Computed values

ScTi2MnRu4 intermetallic (space group I41/amd, No. 141) by DFT (r2SCAN) -> formation energy per atom -0.57 eV per atom
lithium beryllium nitride LiBeN (space group P21/c, No. 14) by DFT (r2SCAN) -> mass density 2.10 g cm⁻³, decomposition energy (negative if stable) 46 meV atom⁻¹, cohesive energy per atom 4.34 eV per atom
Mg2C3 (space group Pnnm) by DFT (r2SCAN) -> rigidity modulus 49 GPa, E 127 GPa
Sc2Rh5ZnB2 (space group P4/mmm) by DFT (r2SCAN) -> total magnetic moment per atom 0.00 μB/atom
Ni2O6TeZn (space group R3, No. 146) by DFT (r2SCAN) -> mass density 6.45 g cm⁻³, decomposition energy (negative if stable) 8 meV atom⁻¹, cohesive energy per atom 4.27 eV per atom
SiTa4Te4 (space group I4/mmm, No. 139) by r²SCAN+rVV10 -> computed electronic band gap 0.00 eV
lanthanum gallium germanide La2GaGe2 (space group Cmcm, No. 63) by DFT (r2SCAN) -> formation energy per atom -0.88 eV per atom
rubidium gold sulfide Rb5Au3S4 (space group C2, No. 5) by DFT (PBEsol) -> formation energy per atom -0.81 eV per atom
siderite (iron(II) carbonate) (space group R-3c, No. 167) by DFT (PBE) -> maximum local magnetic moment 3.37 Bohr magnetons, magnetisation μ0M 0.00 T, energy advantage of parallel spin alignment over the best alternative arrangement -14 meV per magnetic atom; vs experiment: ordered moment 5 μB (calcite type, for Fe, neutron diffraction)
Cr3H7MnO14V3 (space group P1, No. 1) by r²SCAN+U+rVV10 (remark: the magnetic order is undecided) -> total magnetic moment per atom 0.68 μB/atom
Mo9H11 (space group R-3m) by DFT (r2SCAN) -> V/N 8.2 Å³/atom
Sm2Sb2AsTe (space group P4mm) by DFT (r2SCAN) -> V/N 27.9 Å³/atom
BaNO3Re (space group P41, No. 76) by hybrid DFT (HSE06) -> computed Eg (direct) 4.48 eV, computed band gap in the presence of spin-orbit coupling 4.37 eV, mass density 5.49 g cm⁻³
BCu3Se3 (space group R3, No. 146) by hybrid DFT (HSE06) -> computed Eg (direct) 1.28 eV
cerium magnesium fluoride CeMgF6 (space group Fm-3m, No. 225) by r²SCAN+rVV10 -> total magnetic moment per atom 0.00 μB/atom
antiperovskite InNNd3 by DFT (PBE) (remark: 4f moments left out) -> total magnetic moment per atom 0.00 μB/atom
KHSO4 (monopotassium sulfate) (space group P21, No. 4) by hybrid DFT (HSE06) -> computed Eg (direct) 7.83 eV
Y3Co2 (space group Pnnm) by DFT (r2SCAN) -> mass density 5.50 g cm⁻³, decomposition energy (negative if stable) 51 meV atom⁻¹, cohesive energy per atom 4.40 eV per atom, DOS at EF 0.65 per eV per atom; vs experiment: density 5.58 g/cm³ (single crystal, X-ray density, X-ray diffraction)
lithium calcium telluride Li2CaTe2 (space group P-3m1, No. 164) by DFT (r2SCAN) -> mass density 3.83 g cm⁻³, decomposition energy (negative if stable) 1 meV atom⁻¹
cesium iron chloride CsFe2Cl7 (space group P21, No. 4) by DFT (PBE) -> formation energy per atom -1.12 eV per atom
NbFe2Al7 intermetallic (space group Amm2, No. 38) by DFT (PBEsol) -> total magnetic moment per atom 0.00 μB/atom
thallium molybdenum chloride TlMoCl4 (space group C2/m, No. 12) by r²SCAN+rVV10 -> formation energy per atom -1.26 eV per atom
Lu2CoIn intermetallic (space group Fm-3m, No. 225) by DFT (r2SCAN) -> V/N 21.7 Å³/atom
ClHO3Si2 (space group P3, No. 143) by r²SCAN+rVV10 -> total magnetic moment per atom 0.00 μB/atom
ordered ZrI0.5Br1.5 (space group Pmn21, No. 31) by hybrid DFT (HSE06) -> computed Eg (direct) 0.89 eV
LiNiVO4 (space group Imma), element: Ni by PBEsol+U+V (U and V by linear response) -> highest PBEsol+U+V on-site magnetic moment 1.70 Bohr magnetons
protactinium hafnium sulfide Pa3HfS4 (space group Pm-3m, No. 221) by DFT (r2SCAN) -> computed electronic band gap 0.00 eV
Lu2MnFeO6 (space group P21/c) by r²SCAN+U (remark: the magnetic order is undecided) -> maximum local magnetic moment 3.89 Bohr magnetons, magnetisation μ0M 0.00 T, energy advantage of parallel spin alignment over the best alternative arrangement -82 meV per magnetic atom
uranium technetium carbide UTc2C2 (space group P-3m1, No. 164) by DFT (r2SCAN) -> V/N 12.6 Å³/atom
lanthanum thorium iodide LaThI6 (space group I4/m, No. 87) by r²SCAN+rVV10 -> formation energy per atom -1.43 eV per atom
lanthanum silver fluoride LaAg2F9 (space group P4/nbm, No. 125) by DFT (r2SCAN) -> computed Eg (direct) 1.41 eV
sodium titanium oxide Na2TiO3 (space group I4122, No. 98) by DFT (r2SCAN) -> formation energy per atom -2.40 eV per atom; vs experiment: Na2TiO3 (cubic, Fm-3m): formation enthalpy -1552.7 kJ/mol (298 K)